Simulation summary

With r2SCAN+rVV10, we obtain for I2 O6 Sr1 [P-3] a total magnetic moment per atom of 0.00 μB per atom.
Calculations on F2 Y1 [Fm-3m] with DFT-PBE yield a total magnetic moment per atom of 0.29 μB per atom.